initially bare bixbyite In2O3(111), after adsorbing 3.4 HF per nm² (1.78 nm² cell) was studied in HSE06//r2SCAN+rVV10 (remark: a rebuilt layer, which a real surface needn't reach), where its valence band edge of the top half of the slab, referenced to the vacuum level equals -7.61 eV and its lowest unoccupied state in the upper half of the slab, referenced to the vacuum level equals -4.76 eV.
Within PBEsol ΔSCF on r2SCAN+rVV10 geometries, an N atom (in C2H10HfN3; bonded to 2 H and Hf; one of 2 alike) of the adsorbed product of the step N-Hf(NH2)(NMe2)2* + NH3 → N-Hf(NH2)2(NMe2)* + HNMe2 (earlier: Hf(NMe2)4 binds at N-H and loses NMe2 as HNMe2, then NH3 replaces the grafted group's NMe2 with NH2, releasing HNMe2) on NH$_2$- and NH-covered beta-phase Si$_3$N$_4$(0001) (6.0 and 6.0 per nm², respectively) (at a coverage of 0.67/nm²) (remark: not checked against measurements; the product may have lower forms) is found to have a N 1s XPS peak shift in binding energy, referenced to N with 3 bonded H neighbours in NH$_3$ vapour of -4.43 eV.
Within DD-RSH-CAM, Cu on Mg's site in MgO in Fm-3m (remark: less sure for a partly filled d or f shell; the host's gap may be too wide; this method missed its lab check) is found to have a (0/1+) defect level above the top of the valence band of 2.12 eV, a donor ionization energy (0/1+) of 6.41 eV, an acceptor ionization energy (1-/0) of 6.11 eV and a (1-/0) defect level below the bottom of the conduction band of 2.42 eV.
gaseous Hf(NMe2) (name: (dimethylamido)hafnium) was studied in ωB97M-V without VV10//ωB97X-D3(BJ) (remark: not checked against measurements), where its electronic contribution to the mean static polarizability equals 18.8 Å^3.
Within r²SCAN, interstitially incorporated Ru in amorphous AlN (charge q = +3, E$_F$ − E$_{VBM}$ = E$_g$/2, mean of the per-cell minimum-energy sites) (remark: not checked against measurements; a learned potential made the glass; charge or spin leaves the guest in some cells) is found to have a dissolution energy relative to bulk Ru of 5.48 eV and an incorporation energy relative to an isolated Ru atom of -0.80 eV.
A neutral Zn atom on In's site in (2×4) mixed-dimer phase of the bare InP(001) surface (surface supercell of 2.77 nm²) was studied in RPBE//r2SCAN+rVV10 (remark: r2SCAN+rVV10 missed its lab check; includes a rearrangement of the surface), where its segregation energy from the sixth atomic layer to the second atomic layer (a fourfold site next to one cation) (negative if favourable) equals -0.10 eV.
Within r2SCAN-D4//PBE0-D3(BJ), the gas-phase reaction Cu(Me-amd)2 + H2O → Cu(OH)(Me-amd) + HMe-amd (Me-amd: N,N'-dimethylacetamidinato) (remark: not checked against measurements; the saddle lies below the separated products; the reactants first form a complex; the barrier from the reactants' complex may be much higher) is found to have a single-step enthalpy barrier at 298 K from separated reactants of -13.2 kJ mol⁻¹.
CH$_3$N adsorbed on the (100) facet of RuAl with Al as the terminating layer was studied in rev-vdW-DF2 (remark: this method missed its lab check), where its reaction energy to form it from the gases CH$_4$, NH$_3$ and H$_2$ equals 0.65 eV.